Calculated properties

According to RPBE//r²SCAN+rVV10, the reaction Cl* + H* → HCl(g) (recombinative desorption) with one atom from each of two neighbouring top atoms that aren't dimerised (SiH-Cl and SiH-H) on otherwise H-terminated 1 ML Si on Ge(001)-(2×1) (periodic surface cell, 2.56 nm²) (remark: r2SCAN+rVV10 missed its lab check on barriers; a lower path may exist) has a forward reaction barrier, E<sub>a</sub>,fwd of 2.02 eV and a reverse reaction barrier relative to the adsorbed product state of 1.39 eV.

According to LDA, a bilayer of α-In2Se3-type In2S3 (fourfold side up) on α-In2Se3-type In2S3 (fourfold side down) sliding from AbBcA BaCcB to AbBcA CbAaC stacking (anion positions in capital letters, lowest atomic plane first) (remark: the same calculation in r2SCAN+rVV10 missed its lab check; a layer's own planes slip at some shifts, so it may keep its form only by symmetry) has a shear domain wall width (Frenkel-Kontorova model) of 3.24 nm.

According to HISS, O interstitial near the amorphous HfO<sub>2</sub>/amorphous InGaZnO<sub>4</sub> interface (1.8 Å into the amorphous HfO2 from interface 1, bonded to 3 Hf at charge +2, bonded to 1 Ga + 2 Hf + 1 In at charge -2, Fermi level at the VBM of amorphous InGaZnO4, against O2 molecules) (remark: one site in one model; the defect moves or rebonds away from this site; not converged with the cell's size; not checked against measurements) has a defect formation energy E<sub>f</sub> for q = +2 of -3.76 eV.

According to scalar-relativistic ωB97M-V, a single gas-phase pair of neutral Ca and Ba atoms (lowest state identified, atoms colliding head-on, vs. initial relative kinetic energy) (remark: not checked against measurements) has a distance of closest approach at 3000 eV of 0.422 angstrom.

According to LAK on r²SCAN geometries, an O atom (bonded to 1 Ga and 2 Zn; 4.00 Å from the defect) at an O vacancy (charge +2; the missing O was bonded to 4 Zn; nearest metals Zn at 2.0 Å, Zn at 2.1 Å, Zn at 2.2 Å, Zn at 2.8 Å and Zn at 3.3 Å) in non-crystalline In–Ga–Zn oxide with [In]:[Ga]:[Zn] = 1:1:4 (remark: such values missed their lab check; a learned potential made the glass) has a C_Q(¹⁷O) of 3.70 MHz.

At the ωB97M-V/C-PCM//B3LYP-D4 level, Si–C bond cleavage in the low-k organosilicate cluster model Si(OSiH<sub>3</sub>)<sub>3</sub>–CH<sub>3</sub> by F⁻ with NH<sub>4</sub>⁺ in aqueous solution (3 additional explicit water molecules, 1 M preassociated etchant, direct pathway without adduct formation) (remark: this method missed its lab check) shows a Gibbs free energy barrier at 25 °C (largest rise from the reactants or any preceding minimum) of 193.1 kJ mol⁻¹ and a lg(k/s⁻¹) per bond from Eyring theory at 25 °C and c(preassociated etchant) = 1 mol/L of -21.0.

According to r²SCAN+rVV10//rev-vdW-DF2, NH(ads) on hex. MoSi<sub>2</sub>(10-11) (Si-term.) (remark: the same calculation in rev-vdW-DF2 missed its lab check) has an E<sub>f</sub> (vs. NH<sub>3</sub>(g), H<sub>2</sub>(g)) of -0.64 eV.

At the RPBE//rev-vdW-DF2 level, the reaction CHC* + O* → C2* + OH* on Rh(111) shows an activation energy relative to the separately adsorbed reactants of 1.72 eV.

According to ωB97M-V/SMD//B3LYP-D4, the second transition state in the aqueous cleavage of the Ge-F bond of Ge(OH)3-F by water (3 further explicit waters, in pure water, associative path; at this point: H transfer) has a Ge–F(leaving group) Wiberg bond index of 0.48, a partial charge on the central Ge from IAO population analysis of 1.78 e and a leaving F atom charge (IAO) of -0.65 e.

According to RPBE//r²SCAN+rVV10, butanethiol adsorbed on clean (110) facet of Mo (simulation cell cross-section 1.12 nm²) (remark: not checked against measurements) has an adsorption energy of the intact molecule, negative when bound of -0.73 eV.

According to r²SCAN+rVV10//rev-vdW-DF2, loss of one H atom from adsorbed (CH<sub>3</sub>)<sub>3</sub>CNH<sub>2</sub> to the surface, forming (CH<sub>3</sub>)<sub>3</sub>CNH* and H*, on Al-terminated Al<sub>3</sub>Ta(110) (remark: not checked against measurements) has a reaction energy E<sub>rxn</sub>, non-interacting separate adsorbates of -0.06 eV.

According to HSE, Al on Ga's site next to interstitial O in InGaZnO4 (P2/m) (Ga and Zn ordered in rows, charge +1, spin 1/2, about Cs symmetry, nucleus: Al with 5 O at 1.81 to 1.95 Å, part of the defect, 1.95 Å from the atom with the most spin) (remark: the isotropic part lacks core polarization) has an isotropic component of the aluminum-27 hyperfine interaction of -6.17 MHz and a ²⁷Al dipolar hyperfine coupling b (A<sub>∥</sub> = a<sub>iso</sub> + 2b) of 0.99 MHz.

At the one-shot HSE06 on r²SCAN+rVV10 orbitals and geometries level, a free-standing (100) film of 6 cation layers cut from monoclinic (P21/c) ZrO2 (with 2 × (O replaced by NH) on each face per 28 Å² cell) (remark: not checked against measurements; sensitive to the arrangement of H; the k-mesh can miss a band edge) shows an ionisation energy (mean of both faces) of 6.40 eV, a depth of the conduction band minimum below the vacuum level, averaged over both faces of 1.57 eV and a calculated energy band gap (counting any surface states) of 4.84 eV.

According to r²SCAN ΔSCF, an O atom (neighbours Zn at 2.01 Å (which has 4 O), In at 2.12 Å (3 O), In at 2.16 Å (5 O), In at 2.34 Å (6 O); 2.65 Å from the defect) at an O vacancy holding two H (charge 0; as two H on metals; the missing O was bonded to 3 In and 1 Ga; nearest metals Ga at 1.9 Å, In at 2.3 Å, In at 2.3 Å, In at 2.4 Å and In at 3.5 Å) in non-crystalline In–Ga–Zn oxide with [In]:[Ga]:[Zn] = 5:1:3 (remark: not checked against measurements; a learned potential made the glass) has an O 1s BE shift vs. mean O BE of the defect-free film of 0.38 eV.

At the PBEsol at r²SCAN's lattice level, substitutional C on the O site next to substitutional C on the Si site in alpha-quartz silica (charge 0, C1 symmetry, local vibrational mode: the 2nd highest of 3) (remark: its lab check passed, but had no case like this) shows a vibrational frequency in the harmonic approximation of 1330 1/cm.

According to r²SCAN+rVV10, the reaction MoO2Cl2 → MoO2Cl* + Cl* (dissociative adsorption) on unpassivated Ir(111) surface (periodic surface cell, 1.02 nm²) (remark: the saddle covers only a later part of the step) has a ΔZPE of the activation barrier, relative to the path's initial state of -0.01 eV and a ZPE contribution to the saddle-point energy relative to the separated reactants of 0.00 eV.

At the LAK + defect scattering theory level, a Li-on-Al antisite in cubic lithium aluminide (Fd-3m) (remark: not checked against measurements) shows a residual resistivity increase per at.% of defects, dilute limit of 110 μΩ cm per at.%.

According to transition-state theory on rev-vdW-DF2//r²SCAN+rVV10, the reaction Hf(OiPr)4 → Hf(OiPr)3* + OiPr* (Hf(OiPr)4 = tetraisopropoxohafnium) at a full inhibitor layer of butanethiol (bound by BuSH → C4H9* + S* + ½ H2; 2.7 per nm²), less one molecule per cell, on bare W(110) (1.48 nm² cell, gas at 10 Pa) (remark: not checked against measurements; a higher saddle may lie on the way; an unconfirmed saddle; the inhibitors move aside, over an unknown barrier; the product can fall back, so it assumes a further step that takes 1 s; with estimated vibrations) has a log10(r<sub>net</sub> / s⁻¹) per site at 150 °C, competing reactions neglected of -8.6, a log10(r<sub>net</sub> / s⁻¹) per site at 250 °C, competing reactions neglected of -8.4 and a log10(r<sub>net</sub> / s⁻¹) per site at 350 °C, competing reactions neglected of -10.1.

At the DD-PBE0 on r²SCAN geometries level, indium interstitial in amorphous SiO<sub>2</sub> (charge state 0, averaged over the lowest-energy site in each cell) (remark: not checked against measurements; a learned potential made the glass) shows a solution energy relative to a free In atom of 0.03 eV.

At the r²SCAN level, an O atom (bonded to 1 Ga and 2 Zn at 1.83 to 2.01 Å) in amorphous oxide of Ga and Zn in the atomic ratio 1:2 (defect-free, melt-quenched sample 2) (remark: such values missed their lab check; a learned potential made the glass) shows a C_Q(¹⁷O) of 3.92 MHz and a η (EFG) of 0.76.

According to HSE, substitutional P on the Al site in aluminum nitride (charge -3, spin 1/2, about C1 symmetry, nucleus: Al with 4 N at 1.85 to 1.90 Å, 4.67 Å from the atom with the most spin) (remark: this charge is never the stable one) has a quadrupole coupling constant C<sub>Q</sub>(²⁷Al) of -3.15 MHz, a quadrupole asymmetry parameter of 0.65, a site spin magnetisation (Voronoi-cell integration) of 0.006 electrons, a site-projected net spin of s character (PAW sphere) of 0.001 electrons, a site-projected net spin of p character (PAW sphere) of 0.002 electrons and a d-projected spin magnetization within the atom's PAW sphere of 0.001 electrons.

According to B2GP-PLYP-D3(BJ)//ωB97X-D3(BJ), the gas-phase dissociative ionization e⁻ + Mo(vinyl)F5 → MoF5⁺ + C2H3 + 2 e⁻ (remark: not checked against measurements) has a 0 K thermochemical threshold energy of 11.45 eV.

According to r²SCAN+rVV10//rev-vdW-DF2, loss of one H atom from adsorbed CH<sub>3</sub>CHCH to the surface, forming CH<sub>2</sub>CHCH* and H*, on Si-terminated NiSi<sub>2</sub>(111) (remark: the same calculation in rev-vdW-DF2 missed its lab check) has a forward barrier E<sub>a</sub>,fwd, referenced to the adsorbed reactant of 1.12 eV.

According to rev-vdW-DF2//r²SCAN+rVV10, the reaction Mo(NMe2)4 → Mo(NMe2)3* + NMe2* (Mo(NMe2)4 = tetrakis(dimethylamido)molybdenum) on clean TiN(100) (simulation cell cross-section 1.16 nm²) (remark: not checked against measurements) has an energy change of reaction from isolated reactants to adsorbed products of -2.64 eV.

According to ωB97M-V//ωB97X-D3(BJ), the gas-phase dissociation AlMe2(vinyl) → AlMe2 + C2H3 (remark: not checked against measurements) has a bond dissociation energy at 0 K of 4.01 eV.

At the optB88-vdW//r²SCAN+rVV10 level, a full inhibitor layer of butanethiol (bound by BuSH → C4H9S* + ½ H2) on clean (111) facet of Cu (1.48 nm² supercell, coverage of 6.1 molecules/nm²) (remark: r2SCAN+rVV10 missed its lab check on layers' densities and losses) shows an average reaction energy per molecule of -1.38 eV and a re-adsorption reaction energy of the least strongly bound molecule of -1.59 eV.

According to r²SCAN+rVV10, Fe in place of Ti paired with a vacancy of O at the head-to-tail 90° domain wall on (101) in tetragonal PbTiO3 (charge +1, defect at (0.5, 0.5, 0.5) and (0, 0.5, 0.5) of the non-polar parent's cell, one defect per 89 Å² of wall) (remark: not checked against measurements; the periodic cell distorts the wall's potential step; uncorrected for its images' field, which can attract the wall) has a binding energy of the defect to the domain wall, positive for attraction of 0.120 eV and an absolute difference in defect energy between the two domains of 0.139 eV.

At the ωB97M(2)//PBE0-D3(BJ) level, the gas-phase reaction LaCp2(NMe2) → LaCp2 + NMe2 (remark: not checked against measurements) shows a BDE at 298 K of 339.2 kJ mol⁻¹.

At the HSE06 (partly with r²SCAN force constants) + T-matrix and Boltzmann transport level, Be on Zn's site in wurtzite ZnO (P63mc) (neutral, 1e20 defects/cm³) (remark: the same calculation in r2SCAN missed its lab check; the longest shear waves are probably too slow) shows an average mass-only phonon-defect scattering rate at 0.5 THz of 0.0078 ns⁻¹ and an average mass-only phonon-defect scattering rate at 1 THz of 0.11 ns⁻¹.

At the HSE06 ΔSCF on r²SCAN+rVV10 geometries level, an O atom (bonded to H and O; donating an H bond to O) of intact adsorbed H2O2 on hydroxylated monoclinic HfO2(-111), with 2.3 terminal OH and 2.3 bridging OH per nm² (coverage 0.76 per nm²) (remark: its lab check passed, but had no case like this; less sure, as electrons probably drifted into a level that the hole pulls down) shows an E<sub>B</sub>(O 1s) (adsorbate-free surface E<sub>vac</sub> = 0, calibrated to one experimental line) of 538.66 eV and an E<sub>B</sub>(O 1s) − E<sub>B</sub>(substrate O 1s) of 3.47 eV.

At the harmonic transition-state theory on optB88-vdW//rev-vdW-DF2 level, CH<sub>3</sub>C(CH)NCCHN* → CH<sub>3</sub>C(C)NCCHN* + H* on Al/Co-terminated CoAl(110) (remark: the same calculation in rev-vdW-DF2 missed its lab check on barriers) shows a lg(k<sub>fwd</sub>/s⁻¹) at 200 °C of 11.4, a lg(k<sub>fwd</sub>/s⁻¹) at 300 °C of 11.9, a lg(k<sub>fwd</sub>/s⁻¹) at 400 °C of 12.3 and a log10(k<sub>rev</sub>/s⁻¹) at 300 °C, per site at unit coverages of 7.4.

At the ωB97X-D3(BJ) level, gaseous Ta(OH)4⁺ (singlet, cation of: tetrahydroxotantalum) shows a distance between the central Ta atom and a coordinating O atom of 1.829 angstrom, a smallest O–Ta–O bond angle of 109 deg and a largest oxygen–tantalum–oxygen bond angle of 110 deg.